Simulation summary

With DFT-r2SCAN, we obtain for a neutral Se vacancy (3-fold site) in Ti2Se3 (P21/m) (30-atom cell, Se-rich) a formation energy of 3.41 eV.
Calculations on a (001) slab of monoclinic Cu2ZrS3 (C2/m, #12) (19.2 Å film) with BEEF-vdW yield a VBM depth below vacuum of 5.00 eV.
Calculations on neutral Vac_Ag (site 2 of 2) in rhombohedral Ag4Al3 (R3, #146) (28-atom cell) with r2SCAN+rVV10 yield a DOS near E_F (about ±0.4 eV) of 0.287 states/eV per atom.
With DFT-PBEsol, we obtain for neutral Cu_i in orthorhombic CdZn2STe2 (C222, #21) (24-atom cell, from the pure elements) a formation energy of 0.98 eV.